First-principles data

Q: What does Boltzmann transport at a constant relaxation time (r2SCAN's bands fitted to HSE06's, with spin-orbit coupling) give for Cu2TiSe3 [C2/m, monoclinic] (temperature: 600, bands: hse06, doping: 19)?
A: The S (ne = 10¹⁹ cm⁻³, T = 600 K, constant τ) is -442 uV/K, the m*_cond (10¹⁹ electrons/cm³, 600 K) is 1.09 m_0, the Nv*K* (n-type, 10¹⁹ cm⁻³, 600 K) is 1.7, the doping-optimized n-type power factor at 600 K for a 10 fs scattering time is 18.1 μW/(cm K²), the maximum n-type power factor along the best axis at 600 K (τ = 10 fs) is 37.0 μW/(cm K²) and the n-type power factor anisotropy at 600 K (best-axis peak over worst-axis value at the same doping) is 10.0.

Q: What does Boltzmann transport at a constant relaxation time (r2SCAN's bands fitted to HSE06's, with spin-orbit coupling) give for Pb3CdSe4 [R-3m, rhombohedral] (temperature: 600, bands: hse06, doping: 19)?
A: The S (ne = 10¹⁹ cm⁻³, T = 600 K, constant τ) is -346 uV/K, the m*_cond (10¹⁹ electrons/cm³, 600 K) is 0.26 m_0, the Nv*K* (n-type, 10¹⁹ cm⁻³, 600 K) is 4.7, the doping-optimized n-type power factor at 600 K for a 10 fs scattering time is 32.0 μW/(cm K²), the maximum n-type power factor along the best axis at 600 K (τ = 10 fs) is 35.8 μW/(cm K²) and the n-type power factor anisotropy at 600 K (best-axis peak over worst-axis value at the same doping) is 1.7.

Task: estimate the Boltzmann transport at a constant relaxation time (r2SCAN's bands fitted to HSE06's, with spin-orbit coupling) result for SrCa(O2)2 [C2] (temperature: 600, bands: hse06, doping: 19).
Answer: S (ne = 10¹⁹ cm⁻³, T = 600 K, constant τ) -499 uV/K, m*_cond (10¹⁹ electrons/cm³, 600 K) 1.32 m_0, Nv*K* (n-type, 10¹⁹ cm⁻³, 600 K) 2.5, doping-optimized n-type power factor at 600 K for a 10 fs scattering time 31.4 μW/(cm K²), maximum n-type power factor along the best axis at 600 K (τ = 10 fs) 73.0 μW/(cm K²) and n-type power factor anisotropy at 600 K (best-axis peak over worst-axis value at the same doping) 8.3

Q: What does Boltzmann transport at a constant relaxation time (r2SCAN's bands fitted to HSE06's, with spin-orbit coupling) give for PbSnTe2 [R-3m, rhombohedral] (temperature: 600, bands: hse06, doping: 19)?
A: The S (ne = 10¹⁹ cm⁻³, T = 600 K, constant τ) is -161 uV/K, the m*_cond (10¹⁹ electrons/cm³, 600 K) is 0.09 m_0, the Nv*K* (n-type, 10¹⁹ cm⁻³, 600 K) is 3.7, the doping-optimized n-type power factor at 600 K for a 10 fs scattering time is 25.0 μW/(cm K²), the maximum n-type power factor along the best axis at 600 K (τ = 10 fs) is 25.4 μW/(cm K²) and the n-type power factor anisotropy at 600 K (best-axis peak over worst-axis value at the same doping) is 1.0.

Task: estimate the a constant relaxation time in r2SCAN with spin-orbit coupling result for KNbSe2 [P63/mmc, hexagonal] (temperature: 600, doping: 19).
Answer: S (ne = 10¹⁹ cm⁻³, T = 600 K, constant τ) -534 uV/K and CRTA Seebeck coefficient α at nh = 10¹⁹ cm⁻³ and T = 600 K 365 uV/K

Q: What does Boltzmann transport at a constant relaxation time (r2SCAN's bands fitted to HSE06's, with spin-orbit coupling) give for HfSnO4 [P2/c, monoclinic] (temperature: 600, bands: hse06, doping: 19)?
A: The S (ne = 10¹⁹ cm⁻³, T = 600 K, constant τ) is -305 uV/K, the m*_cond (10¹⁹ electrons/cm³, 600 K) is 0.53 m_0, the Nv*K* (n-type, 10¹⁹ cm⁻³, 600 K) is 1.0, the doping-optimized n-type power factor at 600 K for a 10 fs scattering time is 10.7 μW/(cm K²), the maximum n-type power factor along the best axis at 600 K (τ = 10 fs) is 16.3 μW/(cm K²) and the n-type power factor anisotropy at 600 K (best-axis peak over worst-axis value at the same doping) is 11.7.

Q: What does Boltzmann transport at a constant relaxation time (r2SCAN's bands fitted to HSE06's, with spin-orbit coupling) give for dipotassium tritelluride (K2Te3) [Pnma, orthorhombic] (temperature: 600, bands: hse06, doping: 19)?
A: The S (ne = 10¹⁹ cm⁻³, T = 600 K, constant τ) is -417 uV/K, the m*_cond (10¹⁹ electrons/cm³, 600 K) is 0.35 m_0, the Nv*K* (n-type, 10¹⁹ cm⁻³, 600 K) is 6.8, the doping-optimized n-type power factor at 600 K for a 10 fs scattering time is 42.8 μW/(cm K²), the maximum n-type power factor along the best axis at 600 K (τ = 10 fs) is 105.0 μW/(cm K²) and the n-type power factor anisotropy at 600 K (best-axis peak over worst-axis value at the same doping) is 405.4.

Q: What does a constant relaxation time in r2SCAN with spin-orbit coupling give for BaGa2As2 [P2/m, monoclinic] (temperature: 600, doping: 19)?
A: The S (ne = 10¹⁹ cm⁻³, T = 600 K, constant τ) is -295 uV/K and the CRTA Seebeck coefficient α at nh = 10¹⁹ cm⁻³ and T = 600 K is 226 uV/K.

Task: estimate the Boltzmann transport at a constant relaxation time (r2SCAN's bands fitted to HSE06's, with spin-orbit coupling) result for ordered SnTe0.25S0.75 [Pm, monoclinic] (temperature: 600, bands: hse06, doping: 19).
Answer: S (ne = 10¹⁹ cm⁻³, T = 600 K, constant τ) -389 uV/K, m*_cond (10¹⁹ electrons/cm³, 600 K) 0.55 m_0, Nv*K* (n-type, 10¹⁹ cm⁻³, 600 K) 2.5, doping-optimized n-type power factor at 600 K for a 10 fs scattering time 29.9 μW/(cm K²), maximum n-type power factor along the best axis at 600 K (τ = 10 fs) 56.3 μW/(cm K²) and n-type power factor anisotropy at 600 K (best-axis peak over worst-axis value at the same doping) 2.7

Q: What does Boltzmann transport at a constant relaxation time (r2SCAN's bands fitted to HSE06's, with spin-orbit coupling) give for CdAlSbTe [R3m, rhombohedral] (temperature: 600, bands: hse06, doping: 19)?
A: The S (ne = 10¹⁹ cm⁻³, T = 600 K, constant τ) is -188 uV/K, the m*_cond (10¹⁹ electrons/cm³, 600 K) is 0.15 m_0, the Nv*K* (n-type, 10¹⁹ cm⁻³, 600 K) is 1.5, the doping-optimized n-type power factor at 600 K for a 10 fs scattering time is 39.4 μW/(cm K²), the maximum n-type power factor along the best axis at 600 K (τ = 10 fs) is 51.4 μW/(cm K²) and the n-type power factor anisotropy at 600 K (best-axis peak over worst-axis value at the same doping) is 3.1.